Calculated properties

A defect pair of Ga-site B and Ga-site Cu (BGa–CuGa) in gallium arsenide (charge -2, atom: B with 4 As at 2.14 to 2.18 Å, part of the defect) was studied in HSE06 ΔSCF on r2SCAN geometries (remark: such values missed their lab check, which had only other elements; one k-point can split like atoms by about 0.3 eV), where its B 1s XPS chemical shift vs. B on the Ga site (q = 0) equals -0.60 eV. Within PBEsol ΔSCF on r2SCAN geometries, a defect pair of Si-site As and Si-site B (AsSi–BSi) in 4H-silicon carbide (P6₃mc, No. 186) (4H polytype, charge 0, on the Si site with 4 C at 1.88 to 1.89 Å and the Si site with 4 C at 1.89 to 1.90 Å, atom: B with 4 C at 1.76 to 1.77 Å, part of the defect) (remark: such values missed their lab check, which had only other elements) is found to have a B 1s XPS chemical shift vs. B on the Si site (q = -1) of 0.45 eV. B on N's site next to C on N's site in h-BN (P63/mmc) (at the measured lattice, charge +3, atom: B with 1 C at 1.54 Å, 2 N at 1.54 to 1.57 Å and 1 B at 1.93 Å, part of the defect) was studied in PBEsol ΔSCF on r2SCAN geometries (remark: such values missed their lab check, which had only other elements), where its B 1s binding energy shift with respect to the pristine bulk equals 3.98 eV. A defect pair of Mg-site B and Mg-site Li (BMg–LiMg) in magnesium oxide (charge 0, atom: B with 3 O at 1.40 to 1.43 Å, 2 Mg at 2.41 Å and 1 Li at 2.43 Å, part of the defect) was studied in HSE06 ΔSCF on r2SCAN geometries (remark: such values missed their lab check, which had only other elements), where its B 1s XPS chemical shift vs. B on the Mg site (q = +1) equals -0.66 eV. A B atom (bonded to 3 Cl, and to N of the surface) of intact adsorbed BCl3 on bare (10-10) β-Si₃N₄ (adsorbed at a surface density of 0.76 × 10¹⁴ per cm²) was studied in PBEsol ΔSCF on r2SCAN+rVV10 geometries (remark: not checked against measurements; at best metastable, as a reacted form is lower; a bond of the surface opens; less sure, as electrons probably drifted into a level that the hole pulls down), where its ΔBE(B 1s) vs. gas-phase BCl₃ (reference B bonded to 3 Cl) equals 0.17 eV. Within PBEsol ΔSCF on r2SCAN+rVV10 geometries, a B atom (in BH2; bonded to 2 H, and to 3 Co of the surface) of the adsorbed product of the step BH3 → BH2* + H* on adsorbate-free Co (0001) facet (adsorbed at a surface density of 1.19 × 10¹⁴ per cm²) (remark: not checked against measurements; the product may have lower forms) is found to have a B 1s BE shift from B with 3 bonded H neighbors in BH₃ vapor (WF of the adsorbate-free surface added) of -4.67 eV. A B atom (in BCl2; bonded to 2 Cl, and to O of the surface) of reacted BCl3 (split into BCl2 (on O and Zn) and Cl (on Zn)) on ZnO(10-10) (wurtzite, clean surface) (adsorbed at a surface density of 0.75 × 10¹⁴ per cm²) was studied in PBEsol ΔSCF on r2SCAN+rVV10 geometries (remark: not checked against measurements; other products may be lower; less sure, as electrons probably drifted into a level that the hole pulls down), where its ΔBE(B 1s) vs. gas-phase BCl₃ (reference B bonded to 3 Cl) equals -1.59 eV. Within HSE06 ΔSCF on r2SCAN geometries, B on Si's site next to interstitial H in HfSiO4 (I41/amd) (charge 0, atom: B with 3 O at 1.39 to 1.41 Å, part of the defect) (remark: such values missed their lab check, which had only other elements) is found to have a B 1s XPS chemical shift vs. B on the Si site (q = -1) of 0.52 eV.